DFT results

- LaNi2B2C [I4/mmm]: r2SCAN meta-GGA Drude plasma frequency in the a direction 4.9 eV, Drude plasma energy ħω_p in the c direction 3.8 eV
- Er2Rh3Si [R-3m]: r2SCAN meta-GGA Drude plasma frequency in the a direction 3.5 eV, Drude plasma energy ħω_p in the c direction 6.0 eV